First-principles data

Calculations on Mo₄TiSc [F4̄3m, No. 216] (on the lattice of ScHfMo4) with DFT (r2SCAN) yield an e-ph coupling constant of 0.382 and an electron MFP at room temperature of 5.832 nm.

Calculations on ordered Ga₀.₇₅Al₀.₂₅Sb₀.₂₅As₀.₇₅ [Pmm2, No. 25] with hybrid DFT (HSE06) yield a calculated smallest direct gap of 1.167 eV and a direction-averaged hole mass mh (harmonic mean) of 0.153 mₑ.

Calculations on OsCs₂O₂F₄ [C2/m, No. 12] with DFT (r2SCAN) yield a static relative permittivity of 7.

With WC, we obtain for YSc3In2N6 [P2/m] an average electron effective mass of 0.27 mₑ.

With r²SCAN+D3(BJ)-ATM, we obtain for AlGaSe5 [I-4] (at 1 GPa) a static relative permittivity of 21.

Calculations on MnAuO₂ [C2/m, No. 12] with MS-PBEl (remark: not the ground state) yield a highest spin moment of any atom of 3.740 μB.

Calculations on ordered RuCuZn₁.₅Cd₀.₅ [Fmmm, No. 69] (-1% biaxial strain in the (001) plane) with r²SCAN+SOC yield a N(E) within ~0.2 eV of EF of 0.367 states/eV per atom, a strain energy per atom of 2.347 meV/atom and an average in-plane stress (tensile positive) of -2.910 GPa.

Calculations on Be₃CdS₃Se [Pmm2, No. 25] (+3% uniaxial strain along [100]) with DFT (LDA) yield a lowest ω_opt(Γ) (< 0 if imaginary) of 70.94 1/cm.

With DFT (r2SCAN), we obtain for ThSi2-type yttrium disilicide a bulk resistivity × MFP, c direction of 10.06 10⁻¹⁶ Ω m².

With TPSS, we obtain for ordered Cd₀.₇₅Hg₀.₂₅Te [P4̄3m, No. 215] (remark: doubtful: it includes the strain energy of another functional's geometry) an alloy formation enthalpy from the F4̄3m parent compounds CdTe and HgTe of 3.306 meV/atom.

Calculations on PtCuAl4 [R-3m] with MACE-MPA-0 (machine-learned potential) yield a C44 of 41.66 GPa, a Poisson's ratio (Hill) of 0.317, a polycrystalline P-wave velocity of 5.158 km/s, a transverse elastic wave velocity in the polycrystal of 2.669 km/s and a θD from elastic constants of 347.3 K.

With PET-OMAD-S (machine-learned potential), we obtain for PbSn₃Te₄ [Pm3̄m, No. 221] a Voigt–Reuss–Hill shear modulus of 21.30 GPa, a Young's modulus E in the Hill approximation of 54.69 GPa, a frequency of the highest optical mode at Γ in the computed cell of 85.80 1/cm, an alloy formation enthalpy from the Fm3̄m parent compounds PbTe and SnTe of 4.108 meV/atom, a Poisson's ratio (Hill) of 0.284 and a polycrystalline P-wave velocity of 3.165 km/s.